α-Al2O3 (0001) (hydroxylated, bridging OH: 15.3 nm⁻²), Ir atom (in C10H14IrO4; bonded to 3 O, and to 3 O of the surface) of the adsorbed product of the step O-H* + Ir(acac)3 → O-Ir(acac)2* + Hacac, coverage 0.73 × 10¹⁴ cm⁻²; r2SCAN ΔSCF on r2SCAN+rVV10 geometries (remark: not checked against measurements; the product may have lower forms; less sure for a transition metal in a compound); core-level Ir 4f7/2 binding-energy shift (relative to Ir bonded to 6 O in gaseous Ir(acac)3) -0.74 eV; initial-state part of the Ir 4f7/2 shift (relative to Ir bonded to 6 O in gaseous Ir(acac)3) -0.18 eV; final-state (screening) part of the Ir 4f7/2 shift (relative to Ir bonded to 6 O in gaseous Ir(acac)3) -0.56 eV